Computed values

formula & symmetry & functional & result \\
\hline
CaIn4 & No. 74 & r2SCAN meta-GGA & n(In 5s) per atom summed over filled states 1.3; In 5s-band center vs. EF (occupied states) -5.04 eV; n(In 5p) per atom summed over filled states 2.1; In 5p-band center vs. EF (occupied states) -2.99 eV \\
C15H13Cl3N4O3S & No. 2 & r²SCAN+rVV10 & n(C 2p) per atom summed over filled states 2.5; occupied C 2p band centre relative to the VBM -5.65 eV; n(H 1s) per atom summed over filled states 0.6; occupied H 1s band centre relative to the VBM -5.97 eV; n(O 2p) per atom summed over filled states 4.3; occupied O 2p band centre relative to the VBM -4.74 eV \\
AsSSc4Te2 & No. 10 & r2SCAN meta-GGA & n(Te 5s) per atom summed over filled states 1.7; Te 5s-band center vs. EF (occupied states) -12.39 eV; n(Te 5p) per atom summed over filled states 4.7; Te 5p-band center vs. EF (occupied states) -3.98 eV; n(S 3p) per atom summed over filled states 4.8; S 3p-band center vs. EF (occupied states) -5.63 eV \\
Ag5SnZn & No. 123 & r2SCAN meta-GGA & n(Sn 5p) per atom summed over filled states 3.2; Sn 5p-band center vs. EF (occupied states) -3.17 eV \\
AlCuHf4N2 & No. 187 & r2SCAN meta-GGA & n(N 2p) per atom summed over filled states 4.0; N 2p-band center vs. EF (occupied states) -5.58 eV \\
SmMnB4 & Pbam & r2SCAN meta-GGA & n(Sm 5d) per atom summed over filled states 2.2; Sm 5d-band center vs. EF (occupied states) -3.95 eV; n(Mn 3d) per atom summed over filled states 5.6; Mn 3d-band center vs. EF (occupied states) -2.68 eV; n(B 2p) per atom summed over filled states 2.5; B 2p-band center vs. EF (occupied states) -4.26 eV \\
LaNb2Fe9 & R-3m & r2SCAN meta-GGA & n(Fe 3d) per atom summed over filled states 6.7; Fe 3d-band center vs. EF (occupied states) -2.57 eV \\
CdH4N12P6 & No. 64 & r2SCAN meta-GGA & n(Cd 4d) per atom summed over filled states 10; occupied Cd 4d band centre relative to the VBM -6.35 eV; n(P 3p) per atom summed over filled states 1.5; occupied P 3p band centre relative to the VBM -6.79 eV; n(N 2p) per atom summed over filled states 4.4; occupied N 2p band centre relative to the VBM -3.69 eV \\
Cu3SSe2 & No. 9 & r2SCAN meta-GGA & n(Cu 3d) per atom summed over filled states 9.5; Cu 3d-band center vs. EF (occupied states) -2.69 eV; n(Se 4p) per atom summed over filled states 4.7; Se 4p-band center vs. EF (occupied states) -3.16 eV; n(S 3p) per atom summed over filled states 4.9; S 3p-band center vs. EF (occupied states) -3.68 eV \\
Sr6IrBi2 & P-62m & r²SCAN+rVV10 & n(Ir 5d) per atom summed over filled states 8.8; Ir 5d-band center vs. EF (occupied states) -1.82 eV; n(Bi 6s) per atom summed over filled states 1.9; Bi 6s-band center vs. EF (occupied states) -10.95 eV; n(Bi 6p) per atom summed over filled states 4.9; Bi 6p-band center vs. EF (occupied states) -2.44 eV \\
Al2CoV & No. 123 & r2SCAN meta-GGA & n(V 3d) per atom summed over filled states 4.0; V 3d-band center vs. EF (occupied states) -1.60 eV; n(Co 3d) per atom summed over filled states 8.1; Co 3d-band center vs. EF (occupied states) -2.03 eV; n(Al 3p) per atom summed over filled states 2.3; Al 3p-band center vs. EF (occupied states) -3.98 eV \\
Cu4InZr & No. 216 & r2SCAN meta-GGA & n(In 5p) per atom summed over filled states 2.8; In 5p-band center vs. EF (occupied states) -3.73 eV \\
AgHfSSe2Tl & No. 11 & r²SCAN+rVV10 & n(Se 4p) per atom summed over filled states 4.6; occupied Se 4p band centre relative to the VBM -2.74 eV; n(S 3p) per atom summed over filled states 4.6; occupied S 3p band centre relative to the VBM -3.39 eV \\
AlGaLi2Pt2Zr2 & No. 115 & r2SCAN meta-GGA & n(Zr 4d) per atom summed over filled states 3.2; occupied Zr 4d band centre relative to the VBM -1.94 eV; n(Pt 5d) per atom summed over filled states 8.8; occupied Pt 5d band centre relative to the VBM -3.65 eV; n(Ga 4s) per atom summed over filled states 1.2; occupied Ga 4s band centre relative to the VBM -6.42 eV \\
Ca2VIr3 & P63/mmc & r2SCAN meta-GGA & n(V 3d) per atom summed over filled states 3.9; V 3d-band center vs. EF (occupied states) -2.15 eV; n(Ir 5d) per atom summed over filled states 8.2; Ir 5d-band center vs. EF (occupied states) -2.74 eV \\
CaCoO8P2 & No. 12 & r²SCAN+U & n(Co 3d) per atom summed over filled states 6.7; Co 3d-band center vs. EF (occupied states) -4.77 eV; n(P 3p) per atom summed over filled states 1.0; P 3p-band center vs. EF (occupied states) -4.96 eV; n(O 2p) per atom summed over filled states 5.0; O 2p-band center vs. EF (occupied states) -2.86 eV \\